Calculated properties

cubic SrPbFeNbO6 (F-43m, #216) was studied in revTPSS (remark: not the ground state; doubtful: the cell and its end members may not have kept one structure), where its energy relative to the composition-weighted average of Sr2FeNbO6 and Pb2FeNbO6 in their Fm-3m forms equals -1.185 meV atom⁻¹.